DFT results

Compound	System	Theory	Remark	Result
Si(100)-(2×1):H with one H bonded to each Si of every dimer	band of the skeletal bend at N bonded to two C and Hf (mixed with the skeletal bend at Hf bonded to three N and Si; the 2nd highest in wavenumber of 3 such; one mode per cell) at the reacting site after the step Si-H* + Hf(NEt2)4 → Si-Hf(NEt2)3* + HNEt2, 1.2 nm² cell	DFT-PBEsol	not checked against measurements; the product may have lower forms	infrared band strength per cell for out-of-plane polarisation 2.6 km/mol
amorphous InGaZnO4 with 6.9 OH per nm²	band of the wag of CH2 bonded to C and Zn (mixed with the rock of CH3 bonded to C; one mode per cell) at the reacting site after the step O-H* + ZnEt2 → O-ZnEt* + C2H6, 1.2 nm² cell	DFT-PBEsol	not checked against measurements; one small patch, and a learned potential made the glass; the product may have lower forms	infrared band strength per cell for out-of-plane polarisation 19 km/mol
amorphous HfO2 with 6.7 OH per nm²	band of the bend of OH bonded to two Hf (the 3rd highest in wavenumber of 5 such; 2 modes per cell) at the reacting site after the step O-H* + O-HfCl3* → (O)2HfCl2* + HCl (earlier: HfCl4 binds at O-H and loses Cl as HCl), 1.2 nm² cell	DFT-PBEsol	not checked against measurements; one small patch, and a learned potential made the glass; the product may have lower forms	infrared band strength per cell for out-of-plane polarisation 8.8 km/mol
Ge(111) with a full monolayer of H in on-top sites	band of the Mo-Cl stretch of Cl bonded to Mo (mixed with the skeletal bend at Mo bonded to Cl, Ge and two O; one mode per cell) at the reacting site after the step Ge-H* + MoO2Cl2 → Ge-MoO2Cl* + HCl, 1.2 nm² cell	rev-vdW-DF2	not checked against measurements; the product may have lower forms	infrared band strength per cell for out-of-plane polarisation 15 km/mol
a-SiO2 surface at a coverage of 4.1 OH/nm²	band of the symmetric C-H stretch of CH2 bonded to two C (mixed with the symmetric C-H stretch of CH3 bonded to C; one mode per cell) at the reacting site before the step O-H* + O-Si(nPr)Cl2* → (O)2Si(nPr)Cl* + HCl (earlier: Si(nPr)Cl3 binds at O-H and loses Cl as HCl), 1.5 nm² cell	rev-vdW-DF2	not checked against measurements; one small patch, and a learned potential made the glass	infrared band strength per cell for out-of-plane polarisation 0.6 km/mol
β-Si3N4(0001) functionalized with NH2 at 6.0/nm² and NH at 6.0/nm²	band of the rock of NH2 bonded to Si (the 3rd highest in wavenumber of 3 such; one mode per cell) at the reacting site after the step N-H* + Hf(NEtMe)4 → N-Hf(NEtMe)3* + HNEtMe, 1.5 nm² cell	DFT-PBEsol	not checked against measurements; the product may have lower forms	infrared band strength per cell for out-of-plane polarisation 1.4 km/mol
bare (0001)-oriented Ru	band of the C-H stretch of CH3 bonded to N (the 2nd highest in wavenumber of 4 such; 4 modes per cell) at the reacting site after the step Ti(NMe2)4 → Ti(NMe2)3* + NMe2*, 1.0 nm² cell	DFT-PBEsol	not checked against measurements; the product may have lower forms	infrared band strength per cell for out-of-plane polarisation 27 km/mol
amorphous Al2O3 with 7.2 OH per nm²	band of the Al-O stretch of OH bonded to Al and Hf (one mode per cell) at the reacting site after the step O-H* + HfCl4 → O-HfCl3* + HCl, 1.1 nm² cell	DFT-PBEsol	not checked against measurements; one small patch, and a learned potential made the glass; other bonds also changed, which the equation doesn't show; the product may have lower forms; rough, from few k-points	IR intensity per cell summed over both in-plane directions 210 km/mol